Calculated properties

Task: estimate the DFT-HSE06 result for N in an interstitial position in rhombohedral Bi$_{2}$Te$_{3}$ in R$\bar{3}$m, no. 166 (remark: this charge state isn't settled).
Answer: shortest N–Te separation, defect charge +3 2.00 Å